First-principles data

| compound | symmetry | case | method | modulus of rigidity [GPa] | elastic modulus [GPa] |
|---|---|---|---|---|---|
| Li19Sc4RhGe8 | F-43m | spin-unpolarized | r²SCAN | 33.3 | 81.8 |